According to GFN1-xTB (tight binding), Si$_{3}$C$_{4}$ (C2/m, no. 12) has a hole conductivity effective mass (directional harmonic mean) of 0.594 m_0.
According to vdW-DF3-opt1, C12H6S6 (C2/c) (on the lattice of C12H6Se6) (remark: doubtful) has a hole conductivity effective mass (directional harmonic mean) of 4.049 m_0.